Simulation summary

The lanthanum–lithium complex (La_Hf–Li_i) in monoclinic HfO2 (charge +1, spin 1/2, about C1 symmetry, nucleus: O with 1 O at 2.13 Å and 4 Hf at 2.18 to 2.73 Å, with the most spin) was studied in HSE, where its isotropic ¹⁷O hyperfine coupling a equals -70.8 MHz, its axial ¹⁷O hyperfine coupling b (A∥ = a + 2b) equals -95.5 MHz, its quadrupole coupling eQVzz/h of ¹⁷O equals -9.23 MHz, its field-gradient asymmetry η equals 0.12, its net spin on the atom (in its Voronoi cell) equals 0.587 electrons and its net s spin on the atom (in its PAW sphere) equals 0.013 electrons.